Computed values

ordered Hf0.5Zr0.5O2 in Pc, Mg-vacancy pair (Mg_Hf–v_O), on the O sublattice with 2 Hf and 1 Zr neighbours, average bond length 2.11 Å, total magnetization 1 μB for q = -1 and 0 μB for q = -2, in a metastable structure at q = -2
functional: r²SCAN
remark: the host also self-traps holes; such values missed their lab check
photoluminescence linewidth at 0 K for recombination of a valence-band hole with the defect in charge state -2: 0.48 eV

4H-SiC in P63mc, Mg on Si's site next to P on C's site, on the quasi-cubic site of C and the quasi-cubic site of Si, net spin 1 μB at charge 0 and 0 μB at charge -1
functional: DD-r2SCAN
remark: such values missed their lab check
full width at half maximum of the emission band at 0 K for electron capture at charge 0: 0.42 eV
photoluminescence linewidth at 0 K for recombination of a valence-band hole with the defect in charge state -1: 0.36 eV

monoclinic hafnia, C-La pair (C_O–La_Hf), O site, CN = 3 (Hf), d_avg = 2.08 Å, M = 1 μB (q = +2), 2 μB (q = +1), metastable at q = +2
functional: r²SCAN
remark: it has rearranged away from the named sites; one charge is never the lowest (negative U); such values missed their lab check
full width at half maximum of the emission band at 0 K for electron capture at charge +2: 0.58 eV

aluminum nitride, K dopant on an Al site, net magnetization 0 μB (q = 0), 1 μB (q = -1)
functional: r²SCAN
remark: the spin is unsure; may be a broken-symmetry spin state; such values missed their lab check
photoluminescence linewidth at 0 K for recombination of a valence-band hole with the defect in charge state -1: 0.38 eV

beta-silicon nitride in P63/m, Tc dopant on a Si site, net magnetization 1 μB (q = +2), 2 μB (q = +1)
functional: HSE06
remark: such values missed their lab check
full width at half maximum of the emission band at 0 K for electron capture at charge +2: 0.52 eV

diamond cubic Si in Fd-3m, Pt on Si's site next to interstitial C, net spin 1 μB at charge +1 and 0 μB at charge 0, in a metastable form at charge 0
functional: HSE06
remark: the same atoms are lower as another defect; a lower electronic state was found; such values missed their lab check
full width at half maximum of the emission band at 0 K for electron capture at charge +1: 0.11 eV
photoluminescence linewidth at 0 K for recombination of a valence-band hole with the defect in charge state 0: 0.11 eV

α-aluminum oxide, La-vacancy pair (La_Al–v_O), overall spin moment 0 μB when the defect charge is +2, 1 μB when it is +1, metastable arrangement when it is +1
functional: HSE06
remark: such values missed their lab check
full width at half maximum of the emission band at 0 K for electron capture at charge +2: 0.71 eV
photoluminescence linewidth at 0 K for recombination of a valence-band hole with the defect in charge state +1: 0.73 eV

gallium arsenide, Mo in an interstitial position, net magnetization 2 μB (q = +2), 1 μB (q = +1)
functional: r²SCAN
remark: such values missed their lab check
full width at half maximum of the emission band at 0 K for electron capture at charge +2: 0.11 eV

beta-gallium(III) oxide, Rh dopant on a Ga site, Ga site surrounded by 6 O atoms averaging 2.00 Å away, m_tot(q = +1) = 1 μB, m_tot(q = 0) = 0 μB
functional: HISS
remark: the host also self-traps holes; such values missed their lab check
photoluminescence linewidth at 0 K for recombination of a valence-band hole with the defect in charge state 0: 0.53 eV

magnesium oxide, Mg vacancy defect, net magnetization 2 μB (q = 0), 1 μB (q = -1)
functional: DD-r2SCAN
remark: such values missed their lab check
full width at half maximum of the emission band at 0 K for electron capture at charge 0: 0.78 eV

wurtzite GaN in P63mc, B on Ga's site next to Ca on Ga's site, net spin 1 μB at charge 0 and 0 μB at charge -1
functional: DD-r2SCAN
remark: such values missed their lab check
full width at half maximum of the emission band at 0 K for electron capture at charge 0: 0.43 eV
photoluminescence linewidth at 0 K for recombination of a valence-band hole with the defect in charge state -1: 0.40 eV

argutite (germania), Cu dopant on a Ge site, net magnetization 4 μB (q = +1), 3 μB (q = 0)
functional: HISS
remark: such values missed their lab check
full width at half maximum of the emission band at 0 K for electron capture at charge +1: 0.57 eV

rutile titanium dioxide, Mn dopant on a Ti site, net magnetization 3 μB (q = 0), 4 μB (q = -1)
functional: DD-r2SCAN
remark: depends on the cell's size; the host also self-traps holes; such values missed their lab check
photoluminescence linewidth at 0 K for recombination of a valence-band hole with the defect in charge state -1: 0.50 eV

InGaZnO4 in P2/m, N on O's site next to interstitial H, with its cations ordered, on the O site with 2 Ga + 2 Zn neighbours at a mean 2.03 Å, net spin 1 μB at charge +1 and 0 μB at charge 0, in a metastable form at charge 0
functional: DD-r2SCAN
remark: one charge is never the lowest (negative U); the pair isn't bound at some charges; such values missed their lab check
full width at half maximum of the emission band at 0 K for electron capture at charge +1: 0.44 eV
photoluminescence linewidth at 0 K for recombination of a valence-band hole with the defect in charge state 0: 0.41 eV